According to GGA-PBEsol, CaRuSn (P4/nmm) has a lowest optical phonon frequency at Γ (imaginary shown as negative) of 91.68 cm⁻¹.
At the GGA-PBEsol level, a Cd-on-Fe substitution in cubic strontium iron niobate (Fm-3m, no. 225) (substitution level 1/4) shows a substitution energy of 3.02 eV.
According to HISS, a (11-20) slab of rhombohedral BaThSb2 (R-3m, no. 166) (film 4.6 angstroms in thickness) has a calculated VBM–CBM gap of 1.67 eV.
At the SG4 level, neutral antisite Ge on the P sublattice in cubic Ge3P4 (P-43m, no. 215) (germanium-rich, 28 atoms/cell) (remark: doubtful: it includes the strain energy of another functional's geometry) shows an E_form of 0.63 eV.
According to PET-OMAD-S (machine-learned potential), a (101) slab of tetragonal Ta5WRu4 (P4/mmm, no. 123) (film 9.4 angstroms in thickness) has an E_surf of 3.10 J/m².
At the GGA-PBEsol level, a Pt-on-Cu substitution (next to 7 Cu, 2 Ni and 3 Zn) in triclinic NiCu7Zn4 (P-1, no. 2) (substitution level 1/14) shows a substitution energy of -0.58 eV.
According to r2SCAN+SOC, Ta substituting for Nb in YNb2Pd9 (P4/mmm) (1 in 8) (remark: doubtful: it includes the strain energy of another functional's geometry) has a substitution energy of -0.16 eV.
According to r²SCAN, hexagonal SrAu3Ag2 (P6/mmm, no. 191) has a density of states within about 0.4 eV of the Fermi energy of 0.369 states/eV per atom.
At the PBE0 level, orthorhombic Cs4Ca2Cl4IBr3 (Amm2, no. 38) shows a calculated VBM–CBM gap of 6.17 eV.
At the r²SCAN level, hexagonal Ag2Al (P-62m, no. 189) shows a density of states within about 0.4 eV of the Fermi energy of 0.253 states/eV per atom.
According to HSE, an Ir-on-Co substitution in tetragonal CaCoNiGe2 (I-4m2, no. 119) (substitution level 1/5) has a density of states within about 0.4 eV of the Fermi energy of 0.294 states/eV per atom, a spin polarisation near the Fermi level of 14.81 %, a net spin magnetic moment per cell of 7.949 μ_B and a max. atomic spin moment ms of 1.794 μ_B.
According to HSE, NbWIrO9 (P3) has a density of states within about 0.4 eV of the Fermi energy of 0.247 states/eV per atom.
According to r²SCAN, the (010) surface of BaHOCl (Pnma) (4.8 Å film) has a slab thickness between the outermost nuclei of 3.998 Å and a shortest interatomic distance of 0.968 Å.
According to HSE, CoNi3Al3 (Imm2) has a calculated VBM–CBM gap of 0.00 eV.
According to PET-OMAD-S (machine-learned potential), a neutral missing Ir atom (next to 4 Ir and 8 Nb) in orthorhombic Nb4Ir3Rh (Pmmm, no. 47) (32 atoms per supercell, pure elements as reference) has an E_form of 3.10 eV.
At the MS-PBEl level, the (101) surface of Ti4Fe (I4/m) (11.0 Å film) (remark: doubtful: it includes the strain energy of another functional's geometry) shows an E_surf of 2.35 J/m².
According to r2SCAN+D3(BJ), a (10-10) slab of hexagonal Y3PdZn3Ge2 (P-62m, no. 189) (film 5.9 angstroms in thickness) has a calculated VBM–CBM gap of 0.00 eV.
At the TM level, a (10-10) slab of trigonal Co2AuCuSn4 (P-3m1, no. 164) (film 10.5 angstroms in thickness) (remark: doubtful: it includes the strain energy of another functional's geometry) shows an E_surf of 1.33 J/m².
At the SOGGA level, a Zr-on-Hf substitution in rhombohedral Hf2Mn3Ga (R-3m, no. 166) (substitution level 1/8) shows a substitution energy of 0.09 eV.
According to HSE, a (10-10) slab of rhombohedral MgHfAs2 (R-3m, no. 166) (film 4.4 angstroms in thickness) (remark: doubtful: it includes the strain energy of another functional's geometry) has an E_surf of 0.97 J/m².
At the HSE level, BaCaRu2O8 (P-1) shows a calculated widest band gap in the vicinity of the Fermi level of 2.443 eV, a calculated E_LUMO − E_HOMO of 2.443 eV and a max. atomic spin moment ms of 0.946 μ_B.
According to r²SCAN, Nb substituting for W in HfWC (P31m) (16.7% Nb) has a cell length a of 5.428 Å, a c of 4.980 Å, a mean dopant–neighbour distance over the 3 closest atoms of 2.192 Å and a per-atom volume change ΔV/V0 of 1.227 %.
According to PET-OMat-S (machine-learned potential), CdZnSiGeAs4 (I-4) has an isotropic shear modulus μ (Hill approximation) of 32.02 GPa, an isotropic Young's modulus in the Voigt–Reuss–Hill (VRH) scheme of 81.03 GPa, a C11 of 87.90 GPa, a C12 of 42.25 GPa, a C13 of 43.63 GPa and a C33 of 83.43 GPa.
At the r²SCAN level, AgGe2P3 (Cc) shows a V/N of 20.8 Å^3/atom.
At the BEEF-vdW level, rhombohedral BaPdAg2In4 (R-3m, no. 166) shows a density of states within about 0.4 eV of the Fermi energy of 0.422 states/eV per atom.
According to BEEF-vdW, a neutral missing Ge atom in rhombohedral HfGe3Si2N8 (R3m, no. 160) (28 atoms per supercell, pure elements as reference) (remark: doubtful: it includes the strain energy of another functional's geometry) has an E_form of 3.64 eV.
At the GGA-PBEsol level, a neutral Pt vacancy (site 6 of 7) in Pt11In5 (P2/m) (32-atom cell) shows a density of states within about 0.4 eV of the Fermi energy of 0.440 states/eV per atom.
According to GGA-PBEsol, hexagonal Mg3PtGa3Ge2 (P-62m, no. 189) has a V/N of 17.5 Å^3/atom.
At the LDA level, a film, in (110) orientation, of V4WRu (thickness of about 8 Å, with substitution of the outermost Ru by Rh) shows a magnetic moment per atom of 0.01 Bohr magnetons per atom.
According to PET-OMat-S+D3(BJ) (machine-learned potential), a neutral missing K atom (9-fold site) in monoclinic K3LiIrO4 (C2/c, no. 15) (36 atoms per supercell, pure elements as reference) has an E_form of 2.30 eV.
At the r2SCAN+D3(BJ)-ATM level, a (11-20) slab of rhombohedral potassium lanthanum sulfide (R-3m, no. 166) (film 6.4 angstroms in thickness) shows an electron affinity of 2.01 eV.
According to HSE, an I-on-Te substitution in orthorhombic PbCd3Se3Te (Pmm2, no. 25) (substitution level 1/4) has a calculated widest band gap in the vicinity of the Fermi level of 1.887 eV and a calculated E_LUMO − E_HOMO of 0.000 eV.